Task: estimate the B3LYP-D4/C-PCM with no outer waters result for [Sr(C2H4O7P2)(H2O)5]²⁻ in aqueous solution (distorted square antiprismatic, singlet, ligand bound by 1 alcohol OH and 2 phosphoryl O, protonated at coordinated alcohol O; ligand, in any protonation state: 1-hydroxyethane-1,1-diphosphonate).
Answer: shortest bond length from Sr to the ligand's phosphoryl O 2.467 Å, longest bond length from Sr to the ligand's phosphoryl O 2.579 Å, bond length from Sr to the ligand's alcohol OH 2.717 Å, shortest bond length from Sr to water 2.614 Å and longest bond length from Sr to water 2.742 Å